Simulation summary

According to rigid-ion Morse (force field), CaTiGe2O7 (C2) (+1% biaxial strain in the (001) plane) has a mean atomic volume of 13 Å³/atom.